Simulation summary

ordered In0.5Ga0.5Se (space group I222) / r2SCAN (remark: doubtful: the gap is so narrow that the bands may be inverted) / hole mass (harmonic mean over directions) 0.466 m_e
Hf5SiN8 (space group I-4) / PBE / hole mass (harmonic mean over directions) 1.426 m_e
Pb2SbBr (space group P3m1) / WC / hole mass (harmonic mean over directions) 0.879 m_e
PbGeO2 (space group Pnma), on the lattice of CdGeO2 / LDA / hole mass (harmonic mean over directions) 0.566 m_e